Calculations on amorphous As31Se58Te11 with r²SCAN (remark: a learned potential made the glass) yield an ε(0) of 14.673.